Simulation summary

DFT-PBEsol predicts that Fe<sub>3</sub>Pt<sub>5</sub> (P2/m, monoclinic) has an a of 5.386 Å, a b-axis lattice constant of 3.819 Å and a lattice constant c of 5.398 Å.